Computed values

TlHgInBr3Cl3 in P1; DD-RSH-CAM; calculated Eg 4.59 eV
ScAuSn in P6₃mc, no. 186; HSE06; DOS within ~0.2 eV of EF 0.155 states/eV per atom
In₃AlO₆(11-20) surface in P-6m2, no. 187, t_film = 5.1 Å; HSE06; CBM depth below vacuum 4.20 eV
WRhNi₆(100) surface in I4/mmm, no. 139, t_film = 3.6 Å; LDA (remark: doubtful); vacuum work function 5.05 eV
Ba₃SrPt₃ in R-3, no. 148; r2SCAN; unit-cell edge length a 9.464 Å; cell parameter along the c axis 18.43 Å; density 7.561 g/cm3; mean nearest-neighbor separation 3.099 Å; shortest interatomic contact 3.064 Å
HfAsO₄F in C2/m, no. 12, Asᵢ×, 28 atoms per supercell; r2SCAN+D3(BJ); total magnetization of the cell 1 Bohr magnetons; largest local magnetic moment (spin contribution) 0.198 Bohr magnetons
In₆GaP₇ in Imm2, no. 44; r2SCAN; unit-cell edge length a 4.127 Å; b lattice parameter 28.93 Å; cell parameter along the c axis 5.841 Å
Fe₄Pt(110) surface in I4/m, no. 87, t_film = 13.8 Å; HISS; net magnetic moment μ 2.56 μB per atom
Pt₃AgCu₂Al₂ in Pmmm, no. 47, Al_{Cu}×, 32 atoms per supercell, pure elements as reference; MACE-MPA-0 (machine-learned potential); formation energy E_f -1.11 eV
MoCrC in P3m1, no. 156, Crᵢ×, 27 atoms per supercell; r2SCAN+rVV10; DOS within ~0.4 eV of EF 0.715 states/eV per atom
Zn₂Si₃O₈ in C2/m, no. 12, V_{O}× (next to 3 Si and 1 Zn), 39 atoms per supercell; DD-r2SCANH; calculated maximum gap around the Fermi energy 5.580 eV; calculated highest occupied to lowest unoccupied eigenvalue gap 5.580 eV
RuIr₃ in P4/mmm, no. 123; HISS; calculated Eg 0.00 eV
CoNiInSb(100) surface in P2₁, no. 4, t_film = 9.7 Å; HSE06; DOS within ~0.2 eV of EF 0.387 states/eV per atom
NbWS₂Te₂, V_{W}× in a sheet, 36 atoms per supercell; r2SCAN; separation of the outermost nuclei along the surface normal 4.335 Å; average displacement of first-nearest-neighbor atoms away from the defect site 0.007 Å; largest displacement of a host atom 0.577 Å
NbPtSi(110) surface in Pnma, no. 62, t_film = 4.9 Å; r2SCAN; DOS within ~0.2 eV of EF 0.537 states/eV per atom
Ca₂Ga₂O₅ in Ima2, no. 46, Hf_{Ga} (4-fold site), 1 out of 8; HSE06; calculated maximum gap around the Fermi energy 3.529 eV; calculated highest occupied to lowest unoccupied eigenvalue gap 0.000 eV